First-principles data

Within r²SCAN, Cr substituting for Mo in TiTaWMo in F-43m, #216 (1-in-8 replacement) is found to have a length of lattice vector a of 6.382 Å, a doped-site bond distance d_avg, averaged over the 8 nearest neighbours of 2.769 Å and a relative change in mean atomic volume of -0.193 %. A neutral Zn vacancy in Ca6ZnGa in I4/mmm (32-atom cell, from the pure elements) was studied in r²SCAN, where its E_form equals 0.77 eV. Within PET-OMAD-S (machine-learned potential), Ta5Mo2 in R-3m, #166 is found to have a Voigt–Reuss–Hill shear modulus of 49.77 GPa, a modulus of elasticity (Hill average) of 137.7 GPa, an elastic modulus C11 of 255.5 GPa, an elastic modulus C12 of 167.2 GPa, an elastic modulus C13 of 163.3 GPa and an elastic modulus C33 of 269.3 GPa. Within LC-ωPBE, a neutral P vacancy in RaCd2P2 in I4/mmm, #139 (25-atom supercell) is found to have a theoretical largest eigenvalue gap in the neighborhood of the Fermi level of 3.043 eV and a theoretical highest occupied to lowest unoccupied eigenvalue gap of 0.000 eV. HfZr2Se3Te3 in P3m1 was studied in HSE06+D3(BJ), where its mean density of states in a window of roughly ±0.4 eV centred on E_F equals 0.131 states/eV per atom. ordered ZrTe1.5Se0.5 in Cm, #8 was studied in r²SCAN, where its compression modulus equals 51 GPa. Within r²SCAN, Y6Sb5Se in C2/m, #12 is found to have a theoretical E_gap of 0.00 eV. Within HSE06, an YNbAsO(100) slab in P4/nmm, #129 (3.9 Å thin film) is found to have a work function Φ of 4.35 eV. Within LDA, K substituting for La (9-fold site) in ordered La4As2.5P0.5 in I-4, #82 (1-in-16 replacement) (remark: doubtful: it includes the strain energy of another functional's geometry) is found to have a substitution energy E_sub of 1.39 eV. σ-Ni2P2O7 in P21/c was studied in r²SCAN+rVV10 (remark: not the ground state), where its theoretical E_gap equals 2.70 eV. Within SCAN+rVV10, Se substituting for Br in a sheet of LaBrI2 (1-in-8 replacement) is found to have a net spin magnetization integrated over the cell of 1 Bohr magnetons. Fe substituting for Co in MnCo2Sn in Fm-3m (1 in 16) was studied in MACE-MPA-0 (machine-learned potential), where its substitution energy E_sub equals 0.46 eV. A neutral Ta vacancy (next to 3 S and 3 Se) in ordered TaMoS1.5Se2.5 in P3m1, #156 (36-site supercell, all Δμ = 0 relative to the elemental phases) was studied in PET-OMat-S (machine-learned potential) (remark: doubtful: it includes the strain energy of another functional's geometry), where its E_form equals 3.86 eV. Cd substituting for Au in Ti2VAu in P4/mmm, #123 (1-in-8 replacement) was studied in HSE06, where its substitution energy E_sub equals 1.09 eV. Within LDA, a Co3CuAl4(110) slab in P4/mmm, #123 (10.0 Å thin film) is found to have a mean density of states in a window of roughly ±0.2 eV centred on E_F of 0.619 states/eV per atom. An ultrathin sheet of Mo3S5Te was studied in PBEsol (remark: doubtful), where its electron affinity equals 3.65 eV. Within HSE06, neutral interstitial Zn in ordered Hg0.75Zn0.25S in P-43m, #215 (32-atom supercell) is found to have a theoretical largest eigenvalue gap in the neighborhood of the Fermi level of 1.016 eV and a theoretical highest occupied to lowest unoccupied eigenvalue gap of 1.016 eV. A (100) film of PdCu8 (about 12 Å thick ({110} on the underlying cubic axes)) was studied in PBEsol, where its work function Φ equals 4.58 eV. The neutral H interstitial in GeSb2S4 in R3m, #160 (28-site supercell, all Δμ = 0 relative to the elemental phases) was studied in vdW-DF-cx (remark: doubtful: it includes the strain energy of another functional's geometry), where its E_form equals 0.50 eV. Mn2Pd3Ag6 in C2/m, #12 was studied in PBEsol, where its net magnetization equals 0.78 μ_B/atom. Within BLYP+SOC, a PdNi3(110) slab in P4/mmm, #123 (5.5 Å thin film) is found to have a work function Φ of 4.66 eV. Within LDA+SOC, palladium diselenide in Pa-3, #205 (remark: doubtful: it includes the strain energy of another functional's geometry) is found to have an enthalpy of formation of -0.30 eV per atom. Within r²SCAN, the (101) surface of Ta5W4Pd in P4/mmm (12.7 Å film) is found to have a γ_surf of 3.33 J/m2. Ti substituting for Zr (site 3 of 4) in HfZr4C2N3 in I4mm, #107 (1-in-20 replacement) was studied in BEEF-vdW, where its mean density of states in a window of roughly ±0.4 eV centred on E_F equals 0.276 states/eV per atom.